DFT results

clean m-ZrO2(-111), surface Zr atom (bonded to 6 O, and to Cl of the adsorbate; 1.4 Å below the adsorbate-free surface's top heavy atom) beside intact adsorbed Cl2, at a coverage of 0.75/nm² by r2SCAN ΔSCF on r2SCAN+rVV10 geometries (remark: its lab check passed, but had no case like this; its calibration, in a metal, may not carry over; at best metastable, as a reacted form is lower; less sure for a transition metal in a compound) → core-level Zr 3d5/2 binding energy (from the vacuum level of the adsorbate-free surface, calibrated to one measured line) 186.74 eV